Calculated properties

The initial uptake of bis(acetylacetonato)dicarbonylruthenium with no inhibitor on model Cu native oxide (Cu2O(100), [μ-OH] = 5.6 nm⁻²) vs. a-SiO2 ([OH] = 4.1 nm⁻²) (P_prec = 10 Pa) was studied in transition-state theory on optB88-vdW//r2SCAN+rVV10 (no better than guessing on published processes) (remark: r2SCAN+rVV10 missed its lab check on sticking probabilities; first steps on ideal surfaces, not a film's selectivity; one patch of a glass that a learned potential made; the slab has a lower form; this approach missed its lab check on selectivity; uptake on SiO2 is rough; uptake on oxidised Cu is rough), where its log₁₀ of the uptake-rate ratio of oxidized Cu to SiO2 at 250 °C equals 1.2 and its log₁₀ of the uptake-rate ratio of oxidized Cu to SiO2 at 350 °C equals 0.4.